First-principles data

## SrCaNiSi3 in #189
r²SCAN results
ΔEf: -0.5 eV/atom

## anticotunnite dimagnesium silicide
LDA results
remark: doubtful: it includes the strain energy of another functional's geometry
ΔEf: -0.1 eV/atom
experiment: Mg2Si (cubic, Fm-3m): formation enthalpy -63.59 kJ/mol, or -0.2197 eV/atom

## LiMgWPd9 in #139
AM05 results
remark: doubtful: it includes the strain energy of another functional's geometry
ΔEf: -0.3 eV/atom

## WSiGe in P3212
PBEsol results
ΔEf: -0.1 eV/atom

## V5InBC in #44
r²SCAN results
ΔEf: -0.3 eV/atom

## CaY2O2 in #139
PBEsol results
ΔEf: -2.4 eV/atom

## Fe4Co3Ni9 in #166
r²SCAN results
ΔEf: -0.1 eV/atom

## TaMo3CN in Imm2
MS-PBEl results
remark: doubtful: it includes the strain energy of another functional's geometry
ΔEf: -0.2 eV/atom